Calculated properties

crystal	space group	case	functional	remark	top optical phonon [cm-1]
ScPtCuSn	F-43m	-	PET-OMat-S (machine-learned potential)	without LO-TO splitting	209
intermetallic Hf4Fe3Co	P4/mmm, No. 123	-	MACE-MPA-0 (machine-learned potential)	without LO-TO splitting	224
CBr3F	Pnma	at 6 GPa	rVV10	without LO-TO splitting	965
lithium silver aluminum selenide LiAgAl2Se4	I-4, No. 82	-	MACE-MPA-0 (machine-learned potential)	without LO-TO splitting	343
zirconium niobium nitride Zr4NbN5	R-3m, No. 166	-	PET-OMat-S (machine-learned potential)	without LO-TO splitting	505
intermetallic Ag8Cu	P-3m1, No. 164	-	GFN1-xTB (tight binding)	without LO-TO splitting	184
chalcopyrite LiInTe2	-	-	PBEsol	without LO-TO splitting	328
hafnium ruthenium nitride Hf2Ru3N5	I4/mmm, No. 139	-	SevenNet-0 (machine-learned potential)	without LO-TO splitting	675
francium lithium mercury sulfide FrLiHgS2	I-4m2, No. 119	-	PBEsol	without LO-TO splitting	301
Sc2In2SeS5	Cm, No. 8	-	PET-OMat-S+D3(BJ) (machine-learned potential)	without LO-TO splitting	374
intermetallic MoIrCo5Al	Amm2, No. 38	-	MACE-MPA-0 (machine-learned potential)	without LO-TO splitting	319
Li4Pb2S5O	Cm, No. 8	-	SevenNet-0 (machine-learned potential)	without LO-TO splitting	396
strontium calcium hafnium oxide SrCaHf2O6	Pmn21, No. 31	-	SevenNet-0 (machine-learned potential)	without LO-TO splitting	767
intermetallic RhAg3Cu4	Pmm2, No. 25	-	PET-OMat-S (machine-learned potential)	without LO-TO splitting	213
intermetallic Ta5WV4	P4/mmm, No. 123	-	MACE-MPA-0 (machine-learned potential)	without LO-TO splitting	198
intermetallic SrPdAl	P-62m, No. 189	-	PET-OMat-S (machine-learned potential)	without LO-TO splitting	259
CaCo2Ga2	I4/mmm	-	PET-OMat-S (machine-learned potential)	without LO-TO splitting	277
COTe	R3m, No. 160	-	PET-OMat-S+D3(BJ) (machine-learned potential)	without LO-TO splitting	1949
Fe2Mn	Immm	-	PBEsol	not the ground state; doubtful; without LO-TO splitting	285
intermetallic Co3Ru4Cu5	P3m1, No. 156	-	SevenNet-0 (machine-learned potential)	without LO-TO splitting	274
lutetium gold oxide LuAuO2	R-3m, No. 166	-	vdW-DF-C09	without LO-TO splitting	652
intermetallic Pt2Pb3	P-3m1, No. 164	-	PBEsol	without LO-TO splitting	119
strontium niobium boride SrNbB4	P6/mmm, No. 191	-	r2SCAN	without LO-TO splitting	754
intermetallic HfPd2In	P4/mmm, No. 123	-	PBEsol	without LO-TO splitting	165